Calculated properties

Within MACE-MPA-0 (machine-learned potential), the (11-20) surface of MgSnO3 (R3c) (7.9 Å film) is found to have a surface formation energy of 1.5 J/m^2.
the YPo (10$\bar{1}$0) surface (#225) (6.3 Å film) was studied in PET-MAD-S 1.6 (machine-learned potential), where its surface formation energy equals 0.7 J/m^2.
Within MACE-MPA-0 (machine-learned potential), the La$_3$Co$_2$Ga$_3$ (010) surface (#12) (4.4 Å film) is found to have a surface formation energy of 1.1 J/m^2.
Within DFT-HSE06, the TiRuSi (100) surface (#62) (12.1 Å film) (remark: doubtful: it includes the strain energy of another functional's geometry) is found to have a surface formation energy of 3.0 J/m^2.